According to r2SCAN+rVV10, the reaction InCl(g) → InCl* (adsorption of a growth species) on clean InP (001) 2×4 mixed-dimer structure (2.77 nm² supercell) (remark: charges from the smooth valence density) has a Bader charge of the adsorbed In atom of 0.59 e and a Bader charge of the adsorbed Cl atom of -0.68 e.